Simulation summary

- Mn₄PdNi [No. 38]: BLYP electronic DOS in a window of about ±0.2 eV centered on the Fermi energy 1.163 states/eV per atom
- MgHfNi4 [F-43m], -3.6% biaxial strain in the (001) plane: r2SCAN electronic DOS in a window of about ±0.2 eV centered on the Fermi energy 0.612 states/eV per atom, ΔE vs. the undeformed cell 28.13 meV atom⁻¹, average of the two in-plane principal stresses (tension taken as positive) -10.13 GPa
- Mo₂WGe₂ [No. 127]: LDA (VWN) electronic DOS in a window of about ±0.2 eV centered on the Fermi energy 0.790 states/eV per atom
- LiTiPb₂O₆ [No. 146], +3% uniaxial strain along [1-100]: LAK electronic DOS in a window of about ±0.2 eV centered on the Fermi energy 0.277 states/eV per atom
- AgSn [P63/mmc]: PBEsol+D3(BJ) electronic DOS in a window of about ±0.2 eV centered on the Fermi energy 0.368 states/eV per atom, average band velocity magnitude at EF 11.41 10⁵ m/s
- MgZnPt₆ [No. 225], -2.4% biaxial strain in the (111) plane: r2SCAN+SOC electronic DOS in a window of about ±0.2 eV centered on the Fermi energy 0.828 states/eV per atom, ΔE vs. the undeformed cell 23.36 meV atom⁻¹, average of the two in-plane principal stresses (tension taken as positive) -11.19 GPa
- Co4RhNi [P-6m2]: vdW-DF electronic DOS in a window of about ±0.2 eV centered on the Fermi energy 0.973 states/eV per atom, spin polarisation of the electronic states near the Fermi level -29.79 %, maximum spin magnetic moment on a single atom 1.679 μ_B
- V₂GaB [No. 194], on the lattice of V2GaC: PBEsol electronic DOS in a window of about ±0.2 eV centered on the Fermi energy 0.319 states/eV per atom
- WNi₂ [No. 63], -2% biaxial strain in the (001) plane: MS-PBEl electronic DOS in a window of about ±0.2 eV centered on the Fermi energy 0.739 states/eV per atom
- WInOCl₄ [No. 12]: LDA (remark: doubtful: the average over energy may be far from the value at the Fermi level itself, and can even change the other way) electronic DOS in a window of about ±0.2 eV centered on the Fermi energy 0.655 states/eV per atom
- Ti₂InAl [No. 123], +1.6% biaxial strain in the (100) plane, other dimensions held: PBEsol electronic DOS in a window of about ±0.2 eV centered on the Fermi energy 0.858 states/eV per atom, average band velocity magnitude at EF 3.046 10⁵ m/s, ΔE vs. the undeformed cell 7.217 meV atom⁻¹, average of the two in-plane principal stresses (tension taken as positive) 4.016 GPa
- B2 CoGa, at 5 GPa: r2SCAN+SOC electronic DOS in a window of about ±0.2 eV centered on the Fermi energy 0.591 states/eV per atom, average band velocity magnitude at EF 2.724 10⁵ m/s
- RhCo2Ir2Al5 [P4/mmm], on the lattice of RhCo2Ni2Al5: LAK electronic DOS in a window of about ±0.2 eV centered on the Fermi energy 0.166 states/eV per atom, spin polarisation of the electronic states near the Fermi level 40.08 %, maximum spin magnetic moment on a single atom 0.623 μ_B
- Fe3Si2 [R-3m], -1.5% biaxial strain in the (0001) plane: r2SCAN electronic DOS in a window of about ±0.2 eV centered on the Fermi energy 0.481 states/eV per atom, spin polarisation of the electronic states near the Fermi level -15.82 %, maximum spin magnetic moment on a single atom 2.186 μ_B
- AuCd₄ [No. 87], on the lattice of AuAg4: PBEsol electronic DOS in a window of about ±0.2 eV centered on the Fermi energy 0.247 states/eV per atom
- VWTi₂C₄ [No. 166]: PBEsol electronic DOS in a window of about ±0.2 eV centered on the Fermi energy 0.380 states/eV per atom